Computed values

perovskite SrTiO3 with 1 La for Sr and 1 Al for Ti in 4 formula units, lowest arrangement found, (001) film at +3% biaxial strain, space group P1, pseudocubic axes a ≤ b
functional: DFT (LDA)
remark: not checked against measurements; for one orientation of the dopants; omits the quantum motion that keeps real SrTiO3 non-polar; includes local shifts around the defects
mean Ti polar displacement along the a axis: 0.063 Å
b component of the average Ti polar displacement: 0.073 Å
avg. Ti polar shift ∥ c: 0.005 Å

perovskite BaTiO3 with 4 Hf for Ti in 8 formula units, one quasi-random cell, stress-free, space group Cc, pseudocubic axes a ≤ b ≤ c
functional: DFT-PBEsol
remark: not checked against measurements; includes local shifts around the defects
mean Ti polar displacement along the a axis: 0.073 Å
b component of the average Ti polar displacement: 0.086 Å
avg. Ti polar shift ∥ c: 0.086 Å

TiO<sub>2</sub> (anatase, 8 f.u. cell, 1 Sn in place of Ti), (101) film at -2% biaxial strain, space group Cm, the ideal anatase cell's axes
functional: DFT-PBEsol
remark: not checked against measurements; includes local shifts around the defects
mean Ti polar displacement along the a axis: 0.015 Å
b component of the average Ti polar displacement: 0.000 Å
avg. Ti polar shift ∥ c: 0.002 Å
ionic polarisation using formal charges: 1.3 μC cm⁻²

perovskite superlattice with SrTiO<sub>3</sub> and SrSnO<sub>3</sub> layered parallel to the (111) plane, 2 and 2 cation planes in turn, stress-free, space group Pc, pseudocubic axes a ≤ b ≤ c
functional: DFT (LDA)
remark: not checked against measurements; omits the quantum motion that keeps real SrTiO3 non-polar
mean Ti polar displacement along the a axis: 0.010 Å
b component of the average Ti polar displacement: 0.003 Å
avg. Ti polar shift ∥ c: 0.003 Å
ionic polarisation using formal charges: 0.1 μC cm⁻²

rutile-type TiO<sub>2</sub> with 2 In and 1 Mo substituted on the Ti sublattice per 8-formula-unit cell, zero-stress geometry, most favorable configuration found, SG Imm2, directions from the ideal rutile cell, a ≤ b
functional: DFT-PBEsol
remark: not checked against measurements; undoped rutile TiO2 comes out much too soft; includes local shifts around the defects
mean Ti polar displacement along the a axis: 0.052 Å
b component of the average Ti polar displacement: 0.052 Å
avg. Ti polar shift ∥ c: 0.000 Å

rutile TiO<sub>2</sub> supercell (8 formula units) containing 2 interstitial Li plus 2 Y substituting for Ti, lowest arrangement found, stress-free, space group Ima2, the ideal rutile cell's axes a ≤ b
functional: r²SCAN+rVV10
remark: not checked against measurements; functionals disagree on how polar it is; undoped rutile TiO2 comes out much too soft; includes local shifts around the defects
mean Ti polar displacement along the a axis: 0.000 Å
b component of the average Ti polar displacement: 0.000 Å
avg. Ti polar shift ∥ c: 0.108 Å

SrTiO<sub>3</sub> perovskite containing 1 titanium vacancy and 2 oxygen vacancies per 4 formula units, most favorable arrangement found, cell and ions relaxed, space group P1, referred to pseudo-cubic axes a ≤ b ≤ c
functional: r²SCAN+rVV10
remark: not checked against measurements; functionals disagree on whether it's polar; omits the quantum motion that keeps real SrTiO3 non-polar; includes local shifts around the defects
mean Ti polar displacement along the a axis: 0.119 Å
b component of the average Ti polar displacement: 0.050 Å
avg. Ti polar shift ∥ c: 0.047 Å

perovskite SrTiO<sub>3</sub> with 1 Ti replaced by Hf in a supercell of 4 formula units, coherently strained (001) film, biaxial ε<sub>∥</sub> = +3%, P2 symmetry, referred to pseudocubic axes with b ≥ a
functional: DFT (LDA)
remark: not checked against measurements; for one orientation of the dopants; its symmetry isn't settled; omits the quantum motion that keeps real SrTiO3 non-polar; includes local shifts around the defects
mean Ti polar displacement along the a axis: 0.130 Å
b component of the average Ti polar displacement: 0.130 Å
avg. Ti polar shift ∥ c: 0.000 Å

rutile-type TiO<sub>2</sub> with 1 Bi and 1 Ta substituted on the Ti sublattice per 8-formula-unit cell, lowest-energy configuration found, relaxed to zero stress, space group Cm, parent rutile axes with a ≤ b
functional: DFT (LDA)
remark: not checked against measurements; undoped rutile TiO2 comes out much too soft; includes local shifts around the defects
mean Ti polar displacement along the a axis: 0.086 Å
b component of the average Ti polar displacement: 0.086 Å
avg. Ti polar shift ∥ c: 0.042 Å

rutile TiO2 with 2 Al for Ti and 1 O vacancy in 8 formula units, lowest arrangement found, (101) film strained 50% of the way to the lattice of SnO2, space group P1, the ideal rutile cell's axes
functional: DFT-PBEsol
remark: not checked against measurements; undoped rutile TiO2 comes out much too soft; includes local shifts around the defects
mean Ti polar displacement along the a axis: 0.066 Å
b component of the average Ti polar displacement: 0.060 Å
avg. Ti polar shift ∥ c: 0.049 Å

rutile TiO2 with 1 Mg for Ti and 1 O vacancy in 8 formula units, lowest arrangement found, (101) film clamped to the lattice of RuO2, space group P1, the ideal rutile cell's axes
functional: DFT-PBEsol
remark: not checked against measurements; for one orientation of the dopants; undoped rutile TiO2 comes out much too soft; includes local shifts around the defects
mean Ti polar displacement along the a axis: 0.007 Å
b component of the average Ti polar displacement: 0.005 Å
avg. Ti polar shift ∥ c: 0.092 Å

La/Al co-doped SrTiO<sub>3</sub> perovskite (2 La replacing Sr and 2 Al replacing Ti per 8 f.u.), one quasi-random cell, stress-free, space group Amm2, pseudocubic axes a ≤ b ≤ c
functional: r²SCAN+rVV10
remark: not checked against measurements; functionals disagree on whether it's polar; omits the quantum motion that keeps real SrTiO3 non-polar; includes local shifts around the defects
mean Ti polar displacement along the a axis: 0.000 Å
b component of the average Ti polar displacement: 0.007 Å
avg. Ti polar shift ∥ c: 0.007 Å
ionic polarisation using formal charges: 0.7 μC cm⁻²

perovskite superlattice with SrTiO<sub>3</sub> and CaHfO<sub>3</sub> layered parallel to the (111) plane, 1 and 1 cation planes in turn, stress-free, space group Pc, pseudocubic axes a ≤ b ≤ c
functional: DFT-PBEsol
remark: not checked against measurements; omits the quantum motion that keeps real SrTiO3 non-polar
mean Ti polar displacement along the a axis: 0.003 Å
b component of the average Ti polar displacement: 0.008 Å
avg. Ti polar shift ∥ c: 0.008 Å

TiO<sub>2</sub> in the rutile structure, (110) film clamped to the lattice of RuO2, space group Cmm2, the ideal rutile cell's axes a ≤ b
functional: DFT (LDA)
remark: not checked against measurements; undoped rutile TiO2 comes out much too soft
mean Ti polar displacement along the a axis: 0.000 Å
b component of the average Ti polar displacement: 0.000 Å
avg. Ti polar shift ∥ c: 0.140 Å

anatase TiO<sub>2</sub> co-doped with 1 La and 1 P on Ti sites per 8 formula units, most stable of the configurations tested, unstressed, P1 space group, axes in the ideal anatase setting with a ≤ b
functional: r²SCAN+rVV10
remark: not checked against measurements; the anatase cell is probably only metastable; the anatase cell is partly reconstructed; includes local shifts around the defects
mean Ti polar displacement along the a axis: 0.095 Å
b component of the average Ti polar displacement: 0.069 Å
avg. Ti polar shift ∥ c: 0.039 Å
ionic polarisation using formal charges: 62.8 μC cm⁻²

TiO<sub>2</sub> in the rutile structure, (101) film strained 25% of the way to the lattice of SnO2, space group P1, the ideal rutile cell's axes
functional: r²SCAN+rVV10
remark: not checked against measurements; its symmetry isn't settled; undoped rutile TiO2 comes out much too soft
mean Ti polar displacement along the a axis: 0.000 Å
b component of the average Ti polar displacement: 0.000 Å
avg. Ti polar shift ∥ c: 0.000 Å
ionic polarisation using formal charges: 0.1 μC cm⁻²

rutile TiO<sub>2</sub> with 2 Al_Ti and 1 V_O per 16-f.u. cell, most energetically favorable configuration examined, (001) film with +1% biaxial misfit strain, symmetry Cm, ideal rutile parent-cell axes a ≤ b
functional: r²SCAN+rVV10
remark: not checked against measurements; the rutile cell can't hold a distortion that may lower it; functionals disagree on whether it's polar; undoped rutile TiO2 comes out much too soft; includes local shifts around the defects
mean Ti polar displacement along the a axis: 0.032 Å
b component of the average Ti polar displacement: 0.032 Å
avg. Ti polar shift ∥ c: 0.013 Å

rutile TiO<sub>2</sub>/HfO<sub>2</sub> (100) superlattice, 1 and 1 cation planes in turn, stress-free, space group Cmm2, the ideal rutile cell's axes
functional: DFT-PBEsol
remark: not checked against measurements; its symmetry isn't settled; undoped rutile TiO2 comes out much too soft
mean Ti polar displacement along the a axis: 0.000 Å
b component of the average Ti polar displacement: 0.000 Å
avg. Ti polar shift ∥ c: 0.230 Å

anatase TiO2 with 1 Pb for Ti and 1 O vacancy in 8 formula units, lowest arrangement found, stress-free, space group Cm, the ideal anatase cell's axes a ≤ b
functional: DFT (LDA)
remark: not checked against measurements; the anatase cell is partly reconstructed; an anion lies between two sites, so this means little; includes local shifts around the defects
mean Ti polar displacement along the a axis: 0.000 Å
b component of the average Ti polar displacement: 0.139 Å
avg. Ti polar shift ∥ c: 0.145 Å
ionic polarisation using formal charges: 38.7 μC cm⁻²

rutile TiO<sub>2</sub> with 2 Al_Ti and 1 V_O per 16-f.u. cell, fully strained (110) epilayer on SnO<sub>2</sub>, lowest-energy configuration sampled, SG P1, axes as in ideal rutile, a ≤ b
functional: r²SCAN+rVV10
remark: not checked against measurements; the rutile cell can't hold a distortion that may lower it; for one orientation of the dopants; undoped rutile TiO2 comes out much too soft; includes local shifts around the defects
mean Ti polar displacement along the a axis: 0.042 Å
b component of the average Ti polar displacement: 0.025 Å
avg. Ti polar shift ∥ c: 0.027 Å

anatase TiO2 with 2 Sc for Ti and 2 Cl for O in 8 formula units, lowest arrangement found, stress-free, space group P1, the ideal anatase cell's axes a ≤ b
functional: r²SCAN+rVV10
remark: not checked against measurements; includes local shifts around the defects
mean Ti polar displacement along the a axis: 0.088 Å
b component of the average Ti polar displacement: 0.011 Å
avg. Ti polar shift ∥ c: 0.001 Å
ionic polarisation using formal charges: 3.9 μC cm⁻²

rutile-type TiO<sub>2</sub> with 1 V on the Ti sublattice and 1 N on the O sublattice per 8-formula-unit cell, lowest-energy configuration found, relaxed to zero stress, space group Cm, parent rutile axes with a ≤ b
functional: DFT (LDA)
remark: not checked against measurements; undoped rutile TiO2 comes out much too soft; includes local shifts around the defects
mean Ti polar displacement along the a axis: 0.002 Å
b component of the average Ti polar displacement: 0.002 Å
avg. Ti polar shift ∥ c: 0.064 Å

perovskite phase of SrTiO<sub>3</sub>, coherent (110) layer, biaxial misfit strain u<sub>m</sub> = -0.5%, Cm phase, pseudo-cubic axes ordered a ≤ b
functional: r²SCAN+rVV10
remark: not checked against measurements; functionals disagree on whether it's polar; its symmetry isn't settled; omits the quantum motion that keeps real SrTiO3 non-polar
mean Ti polar displacement along the a axis: 0.021 Å
b component of the average Ti polar displacement: 0.022 Å
avg. Ti polar shift ∥ c: 0.000 Å

perovskite SrTiO3 with 1 Sn for Ti in 8 formula units, stress-free, space group R3, pseudocubic axes a ≤ b ≤ c
functional: r²SCAN+rVV10
remark: not checked against measurements; omits the quantum motion that keeps real SrTiO3 non-polar; includes local shifts around the defects
mean Ti polar displacement along the a axis: 0.047 Å
b component of the average Ti polar displacement: 0.047 Å
avg. Ti polar shift ∥ c: 0.047 Å